According to r²SCAN+rVV10 shifted to the HSE06 gap, monoclinic (Cl3)(AsF6) in P21/c has a refractive index along the b axis at 589 nm of 1.58, a real part of the refractive index at 589 nm with the electric field 22° off the a axis of 1.59 and a principal index of refraction at λ = 589 nm with vibration direction 57° from c of 1.84.
At the r²SCAN shifted to the HSE06 gap level, monoclinic LiYMg2S4 in P2/m shows a real part of the refractive index at 589 nm with the electric field 34° off the a axis of 2.35, a refractive index along the b axis at 589 nm of 2.37 and a principal index of refraction at λ = 589 nm with vibration direction 16° from c of 2.41.
According to r²SCAN shifted to the HSE06 gap, monoclinic BiMnS2Br in C2/m has a principal index of refraction at λ = 589 nm with vibration direction 29° from c of 2.80, a real part of the refractive index at 589 nm with the electric field 32° off the a axis of 3.09 and an index of refraction at 7° to the b-axis for a wavelength of 589 nm of 3.13.
According to r²SCAN+U+rVV10 shifted to the HSE06 gap, TlMgMnCl6 in P-3 has an ordinary index no at 589 nm (E ⊥ c) of 1.69 and a refractive index for 589 nm light polarised parallel to the c-axis of 2.52.
According to r²SCAN+U shifted to the HSE06 gap, triclinic Li4Co3OF11 in P1 has a principal index of refraction at λ = 589 nm with vibration direction 16° from c of 1.64, an index of refraction at 26° to the b-axis for a wavelength of 589 nm of 1.78 and a real part of the refractive index at 589 nm with the electric field 45° off the a axis of 1.79.
At the r²SCAN shifted to the HSE06 gap level, rhombohedral BaSiH6 in R-3m shows an ordinary index no at 589 nm (E ⊥ c) of 2.01 and a refractive index for 589 nm light polarised parallel to the c-axis of 2.11.
According to r²SCAN+rVV10 shifted to the HSE06 gap, triclinic Rb2(C6HO4Cl2)2(C6H2O4Cl2)·6H2O in P-1 has a real part of the refractive index at 589 nm with the electric field 37° off the a axis of 2.35, a real part of the refractive index at 589 nm with the electric field 54° off the a axis of 2.32 and a principal index of refraction at λ = 589 nm with vibration direction 38° from c of 2.97.
According to r²SCAN+rVV10 shifted to the HSE06 gap, monoclinic YScTe3 in P21/m has a refractive index along the b axis at 589 nm of 3.49, a refractive index at 589 nm normal to the ab plane of 3.46 and a na(589 nm) of 3.50.
At the r²SCAN shifted to the HSE06 gap level, rhombohedral Sc2AlCrS6 in R3 shows an ordinary index no at 589 nm (E ⊥ c) of 2.98 and a refractive index for 589 nm light polarised parallel to the c-axis of 3.04.
According to r²SCAN+rVV10 shifted to the HSE06 gap, triclinic CsCrUS4 in P-1 has a real part of the refractive index at 589 nm with the electric field 44° off the a axis of 1.88, a refractive index approximately perpendicular to (001) at a wavelength of 589 nm of 2.64 and an index of refraction at 34° to the b-axis for a wavelength of 589 nm of 3.66.
According to r²SCAN shifted to the HSE06 gap, monoclinic tantalum dioxide fluoride (TaO2F) in Cc has a refractive index along the b axis at 589 nm of 1.82, a refractive index for 589 nm light polarised parallel to the c-axis of 1.92 and a refractive index at 589 nm normal to the bc plane of 2.12.
At the r²SCAN+rVV10 shifted to the HSE06 gap level, orthorhombic Ba2CuUS5 in Cmc21 shows a na(589 nm) of 2.83, a refractive index along the b axis at 589 nm of 2.81 and a refractive index for 589 nm light polarised parallel to the c-axis of 2.50.
At the r²SCAN shifted to the HSE06 gap with spin–orbit coupling level, monoclinic Bi(HSeO3)(SeO3) in Cc shows a principal index of refraction at λ = 589 nm with vibration direction 8° from c of 2.00, a refractive index along the b axis at 589 nm of 2.00 and a n (λ = 589 nm, E nearly ⊥ bc) of 2.14.
At the r²SCAN+U+rVV10 shifted to the HSE06 gap level, monoclinic RbNaFe2Br8 in C2/m shows a real part of the refractive index at 589 nm with the electric field 8° off the a axis of 1.90, an index of refraction at 3° to the b-axis for a wavelength of 589 nm of 1.91 and a refractive index approximately perpendicular to (001) at a wavelength of 589 nm of 1.95.
At the r²SCAN+rVV10 shifted to the HSE06 gap level, tetragonal Rb3Ge2Cl7 in I4/mmm shows an ordinary index no at 589 nm (E ⊥ c) of 2.37 and a refractive index for 589 nm light polarised parallel to the c-axis of 2.09.
According to r²SCAN shifted to the HSE06 gap with spin–orbit coupling, trigonal YBiTeO6 in P-31c has an ordinary index no at 589 nm (E ⊥ c) of 2.24 and a refractive index for 589 nm light polarised parallel to the c-axis of 2.18.
According to r²SCAN+rVV10 shifted to the HSE06 gap, monoclinic CsLiPbSe2 in C2/m has a principal index of refraction at λ = 589 nm with vibration direction 36° from c of 2.44, a refractive index along the b axis at 589 nm of 2.55 and a real part of the refractive index at 589 nm with the electric field 36° off the a axis of 2.66.
At the r²SCAN shifted to the HSE06 gap level, hexagonal RaTcO3 in P63/mmc shows an ordinary index no at 589 nm (E ⊥ c) of 2.52 and a refractive index for 589 nm light polarised parallel to the c-axis of 2.84.
According to r²SCAN+rVV10 shifted to the HSE06 gap, orthorhombic Ba3OTe2 in Pnma has a na(589 nm) of 2.37, a refractive index along the b axis at 589 nm of 2.39 and a refractive index for 589 nm light polarised parallel to the c-axis of 2.39.
At the r²SCAN shifted to the HSE06 gap level, rhombohedral Ba2CdTeO6 in R-3 shows an ordinary index no at 589 nm (E ⊥ c) of 2.02 and a refractive index for 589 nm light polarised parallel to the c-axis of 2.01.
According to r²SCAN shifted to the HSE06 gap, orthorhombic InNbTeO5(TeO3) in Pca21 has a na(589 nm) of 2.27, a refractive index along the b axis at 589 nm of 2.16 and a refractive index for 589 nm light polarised parallel to the c-axis of 2.23.
At the r²SCAN+rVV10 shifted to the HSE06 gap level, monoclinic La2PdS3 in C2/c shows a refractive index along the b axis at 589 nm of 3.01, a n (λ = 589 nm, E nearly ⊥ bc) of 3.03 and a principal index of refraction at λ = 589 nm with vibration direction 5° from c of 3.35.
At the r²SCAN+rVV10 shifted to the HSE06 gap level, orthorhombic K2AsP2 in Fmmm shows a na(589 nm) of 2.51, a refractive index along the b axis at 589 nm of 1.94 and a refractive index for 589 nm light polarised parallel to the c-axis of 4.47.
According to r²SCAN shifted to the HSE06 gap, Mg2BiH in Pnma has a na(589 nm) of 5.38, a refractive index along the b axis at 589 nm of 4.81 and a refractive index for 589 nm light polarised parallel to the c-axis of 4.67.